Formula, System, Method, Remark, Net magnetic moment [μB/atom]
amorphous Al60Ti40, begun with parallel moments, r²SCAN, a learned potential made the glass, 0.05